At the SevenNet-0 (machine-learned potential) level, MoCu3 (space group Pmmn, no. 59) shows an energy of formation of 0.20 eV per atom.
At the RPA@r²SCAN level, ScAuS2 (space group R-3m, no. 166) shows an energy of formation of -1.40 eV per atom.
According to LDA, ordered Mg0.5Cd0.25Hg0.25Te (space group Pm, no. 6) (remark: doubtful: it includes the strain energy of another functional's geometry) has an energy of formation of -0.45 eV per atom.
According to SevenNet-l3i5 (machine-learned potential), ordered Ta1.5Nb0.5W (space group P4/mmm, no. 123) has an energy of formation of -0.11 eV per atom.
According to GAM, Y2LiSn (space group P4/mmm) (remark: doubtful: it relaxed to a cell whose proportions differ from the given one's by over 8%) has an energy of formation of -0.29 eV per atom.
At the PET-OMAD-S (machine-learned potential) level, CaMgSc4In6 (space group C2/m) shows an energy of formation of -0.39 eV per atom.
According to r²SCAN, CsGaPH (space group P3m1, no. 156) has an energy of formation of -0.45 eV per atom.
At the r²SCAN level, LiInO2 (space group I-42d, no. 122) shows an energy of formation of -1.85 eV per atom.
At the PET-OMAD-S (machine-learned potential) level, NaCu2PSeS3 (space group Cm, no. 8) shows an energy of formation of -0.46 eV per atom.
At the LAK level, TiNbRu4Al2 (space group Pmm2, no. 25) (remark: doubtful: it includes the strain energy of another functional's geometry) shows an energy of formation of -0.45 eV per atom.
According to PBEsol, TiRhGe (space group P63/mmc, no. 194) has an energy of formation of -0.79 eV per atom.
At the r²SCAN level, TiIrCoAl (space group F-43m, no. 216) shows an energy of formation of -0.91 eV per atom.
According to r²SCAN, K2TlCl3 (space group Immm, no. 71) has an energy of formation of -1.88 eV per atom.
At the PBEsol level, CdIn2SiAs2P2 (space group Fmm2, no. 42) shows an energy of formation of -0.17 eV per atom.
According to PBEsol, LiCdSeCl (space group R3m, no. 160) has an energy of formation of -1.12 eV per atom.
According to HSE06, CaCu2SiAs (space group I4mm, no. 107) has an energy of formation of -0.52 eV per atom.
According to TPSS, ordered In2Sn0.5Ge0.5S (space group I-4, no. 82) has an energy of formation of -0.17 eV per atom.
At the r²SCAN+D3(BJ) level, Y5N4 (space group R-3m) shows an energy of formation of -1.81 eV per atom.
At the BLYP level, ordered Hf0.5Ti1.5P (space group I4mm, no. 107) shows an energy of formation of -0.95 eV per atom.
According to PET-OMat-S (machine-learned potential), PtRh4Au4 (space group I4/mmm, no. 139) has an energy of formation of 0.15 eV per atom.
According to LDA, Ba2ZrFeO6 (space group Fm-3m, no. 225) (remark: doubtful: it includes the strain energy of another functional's geometry) has an energy of formation of -2.92 eV per atom.
According to PBEsol, TiWMo2Si8 (space group P4/mmm, no. 123) has an energy of formation of -0.55 eV per atom.
According to PBEsol, AgYS2 (space group I41/amd) has an energy of formation of -1.34 eV per atom.
At the HSE06 level, Na2CuNbS4 (space group I-42m, no. 121) shows an energy of formation of -0.98 eV per atom.